Q: What does r2SCAN+rVV10 give for initially bare monoclinic ZrO2(-111), after adsorbing 5.3 HBr per nm² (1.33 nm² cell) (remark: a rebuilt layer, which a real surface needn't reach; from a provisional projection)?
A: The arithmetic mean of the Br-Zr ICOHP over added Br atoms bonded to 1 Zr is -3.13 eV and the mean ICOBI per Br–Zr bond, added Br with 1 Zr neighbors is 0.58.